Computed values

r²SCAN+U predicts that VSiF$_6$ in No. 225 has a calculated density of 3.00 g/cm³.
r²SCAN+rVV10 predicts that manganese tetrafluoride in No. 43 has a calculated density of 3.53 g/cm³ and an energy of cohesion of 3.90 eV per atom.
rev-vdW-DF2 gives KTi2Cl6 in P-31m, #162 a calculated density of 2.44 g/cm³ and a ΔE vs. competing phases of 40 meV atom⁻¹.
DFT (r2SCAN) gives NaAl(SO4)2 in C2/m a calculated density of 2.89 g/cm³, a ΔE vs. competing phases of -5 meV atom⁻¹ and an energy of cohesion of 4.79 eV per atom. When it is measured, the density is 2.85 g/cm³ (monoclinic).
r²SCAN+rVV10 gives NbI$_2$Cl in No. 12 a calculated density of 5.12 g/cm³, a ΔE vs. competing phases of 52 meV atom⁻¹ and an energy of cohesion of 3.67 eV per atom.
DFT (r2SCAN) gives RbNaCrN$_2$ in No. 2 a calculated density of 3.97 g/cm³, a ΔE vs. competing phases of 47 meV atom⁻¹ and an energy of cohesion of 3.41 eV per atom.
r²SCAN+U gives TiVClF$_5$ in No. 1 a calculated density of 3.38 g/cm³.
DFT (r2SCAN) predicts that UTa$_3$WC$_5$ in No. 160 has a calculated density of 14.70 g/cm³, a ΔE vs. competing phases of 75 meV atom⁻¹, an energy of cohesion of 8.03 eV per atom and a DOS at the Fermi level of 0.48 per eV per atom.
DFT (r2SCAN) gives K2Ag2F9 in C2/m a calculated density of 3.43 g/cm³, a ΔE vs. competing phases of 69 meV atom⁻¹ and an energy of cohesion of 2.91 eV per atom.
DFT (PBE) gives CeNi$_2$Al$_5$ in No. 71 a calculated density of 4.86 g/cm³, a ΔE vs. competing phases of -8 meV atom⁻¹, an energy of cohesion of 4.45 eV per atom and a DOS at the Fermi level of 0.75 per eV per atom.
r²SCAN+rVV10 predicts that YCuOSe in No. 99 has a calculated density of 6.28 g/cm³, a ΔE vs. competing phases of 34 meV atom⁻¹ and an energy of cohesion of 5.70 eV per atom.
DFT (r2SCAN) predicts that KMnCrF$_6$ in No. 216 has a calculated density of 3.36 g/cm³, a ΔE vs. competing phases of -10 meV atom⁻¹ and an energy of cohesion of 4.50 eV per atom. When KMnCrF6 (tetragonal) is measured, the density is 3.43 g/cm³ (pycnometry).
DFT (PBE) predicts that WRe$_2$B in No. 63 has a calculated density of 18.43 g/cm³, a ΔE vs. competing phases of -30 meV atom⁻¹, an energy of cohesion of 7.82 eV per atom and a DOS at the Fermi level of 0.44 per eV per atom.
r²SCAN+U predicts that K$_2$AgCoF$_6$ in No. 225 has a calculated density of 3.89 g/cm³.
r²SCAN+rVV10 gives Cs$_2$RbTe$_2$ in No. 166 a calculated density of 4.18 g/cm³ and an energy of cohesion of 2.62 eV per atom.
r²SCAN+D4 predicts that LiAsSeS in No. 9 has a calculated density of 3.89 g/cm³ and a ΔE vs. competing phases of -4 meV atom⁻¹.